When substitutional Si on the Mo site at the (112)[1-10] symmetric tilt grain boundary of C11b MoSi2 (with 1.22 solute atoms per square nanometre) is calculated with PBEsol (remark: not checked against measurements), the E_seg (best site, relative to the matching site in bulk MoSi2, negative if bound) is -2.52 eV.